Computed values

We ran MN15-L on A15 Cr$_{3}$Pt (under an applied pressure of 5 GPa) and found that its calculated energy gap is 0.00 eV.

When tetragonal YMn2C2 in I4/mmm, No. 139 is calculated with MACE-MPA-0 (machine-learned potential), the lowest zone-centre optic mode frequency (negative when imaginary) is 101.1 cm^-1.

When Fe7SnAl4 in P-3m1 (on the lattice of Fe7GaAl4) is calculated with DFT (r2SCAN), the net magnetization is 1.33 μB/atom.

When TiCo$_{2}$NiSi$_{5}$ in P3m1, #156 is calculated with DFT (PBEsol), the mean atomic volume is 13.2 Å³/atom.